Calculated properties

Within PET-OMat-S+D3(BJ) (machine-learned potential), WMo3S8 [P-6m2] (-1.5% uniaxial strain parallel to [11-20]) is found to have a V/N of 17.3 Å³/atom.
SiGe5N8 [Pm] ((001) in-plane biaxial strain of +1.5%, no out-of-plane cell relaxation) was studied in r2SCAN, where its mean nearest-neighbour distance equals 1.821 angstrom, its shortest N–neighbor distance in the first coordination shell equals 1.745 angstrom and its longest N–X distance (X = first-shell neighbor) equals 1.887 angstrom.